Simulation summary

compound; symmetry; functional; remark; ΔE_mix vs. I4/mmm Pt4Pd3Al and I4/mmm Ni4Pd3Al [meV per atom]
Al2Pd6Pt5Ni3; C2; hybrid DFT (HSE06); doubtful: it includes the strain energy of another functional's geometry; -83.38
Ni5Pt3Pd6Al2; C2; hybrid DFT (HSE06); doubtful: it includes the strain energy of another functional's geometry; -94.75